First-principles data

amorphous InGaZnO4 (cooled at 3 K/ps), Zn atom (bonded to 4 O; 3.44 Å from the defect) at an O vacancy holding two H (charge 0; as two H on metals; the missing O was bonded to 2 In and 1 Zn; nearest metals In at 2.0 Å, In at 2.1 Å, Zn at 2.2 Å, Ga at 2.9 Å and Zn at 3.3 Å) by LAK on r²SCAN geometries (remark: such values missed their lab check; a learned potential made the glass) => ⁶⁷Zn NMR quadrupolar coupling parameter C_Q 36.4 MHz